First-principles data

r2SCAN gives MoC2 (P63/mmc) an electronic DOS in a window of about ±0.4 eV centered on the Fermi energy of 0.213 states/eV per atom.
LDA gives cementite-type tricobalt carbide (under uniaxial strain of -3.6% in the [100] direction, other dimensions fixed) an electronic DOS in a window of about ±0.4 eV centered on the Fermi energy of 1.028 states/eV per atom, a spin polarization P close to the Fermi level of -50.40 % and a largest atomic spin magnetic moment of 1.034 μB.
PBE predicts that Ta5W2C7 (R-3m) (under biaxial strain of +2.25% in the (0001) plane) has an electronic DOS in a window of about ±0.4 eV centered on the Fermi energy of 0.380 states/eV per atom, a strain-induced change in total energy of 19.58 meV atom⁻¹ and an average in-plane normal stress (+ tensile, − compressive) of 12.37 GPa.
r²SCAN+D3(BJ) gives Ta2W2Se7Te (P1) (+2.4% uniaxial strain along [001], other dimensions held) (remark: doubtful) an electronic DOS in a window of about ±0.4 eV centered on the Fermi energy of 0.451 states/eV per atom.